First-principles data

According to DFT-r2SCAN, a neutral Nb vacancy in Nb₂BGe (space group P6₃/mmc) (cell size N_atoms = 32) has an average outward relaxation of the first-neighbor shell around the defect of 0.015 Å and a largest host-atom relaxation distance of 0.160 Å. At the DFT-r2SCAN level, the (110) surface of TiVCrMn (space group F-43m) (8.2 Å film) shows an average DOS within approximately ±0.2 eV of the Fermi level of 1.221 states/eV per atom. According to PET-OMat-S (machine-learned potential), Co₄As₃PS₄ (space group Cm) has a VRH shear modulus G of 88.67 GPa, a Young's modulus E in the Hill approximation of 218.2 GPa, a largest normal-mode wavenumber at the simulation cell's Brillouin-zone center of 382.4 1/cm, a mixing energy relative to CoPS and CoAsS in the Pmn21 structure of 7.224 meV atom⁻¹, a Poisson's ratio (Hill) of 0.230 and a polycrystalline longitudinal sound velocity of 6.569 km s⁻¹. According to PBEsol+DMFT, a (101)-oriented surface of FePt₅ (space group P4/mmm) (8.0 Å thick film) has a largest long-lived d-shell local moment in the paramagnetic state of 2.883 μ_B and a largest instantaneous d-electron local moment of 3.038 μ_B. At the SOGGA level, the (001) surface of NiBi2O6 (space group P42/mnm) (14.7 Å film) shows a net magnetic moment μ of 0.07 μB per atom. At the DFT-PBEsol level, a neutral He interstitial in Ca2SbAt (space group R-3m) (28-atom cell, from the pure elements) shows a defect formation enthalpy ΔHf of 0.60 eV. According to PET-OMAD-S (machine-learned potential), the (110) surface of Sr2AuBi (space group Fm-3m) (11.1 Å film) has a surface formation energy of 0.48 J/m2. According to DFT-r2SCAN, a neutral Al vacancy in GaAlS₂Se (space group Cm) (30-atom cell, μi = μi(pure element)) has a defect formation enthalpy ΔHf of 5.56 eV. According to BEEF-vdW, a neutral Mo vacancy in VMo₂ (space group I4/mmm) (27-site supercell, μ_Mo at the Mo-rich limit) (remark: doubtful: it includes the strain energy of another functional's geometry) has a defect formation enthalpy ΔHf of 3.82 eV. At the MVS level, a neutral Al vacancy in TiWMoAl (space group F-43m) (32-atom cell) shows an average DOS within approximately ±0.4 eV of the Fermi level of 0.627 states/eV per atom. At the DFT (LDA) level, a (100)-oriented surface of HfNbPd (space group P4/nmm) (5.1 Å thick film) shows a work function φ of 3.64 eV. According to DFT-PBEsol, a (001)-oriented surface of V₄Al₅ (space group I4/mmm) (3.5 Å thick film) has a surface formation energy of 2.02 J/m2.